Computed values

Task: estimate the r²SCAN ΔSCF on HSE06 geometries result for an O atom (bonded to 2 Ge at 1.73 to 1.75 Å with an angle of 129°; 2.7 Å from the defect's centre; 4.0 Å into the amorphous GeO2 from the interface) at an O vacancy (charge 0; 1.5 Å into the amorphous GeO2 from the interface) in a stack of GeO2 on Ge(001) (remark: atoms' shifts narrowly missed their lab check; one small model of the interface).
Answer: O 1s XPS peak shift toward higher binding energy from the average position inside the amorphous GeO₂ before the defect is introduced -0.51 eV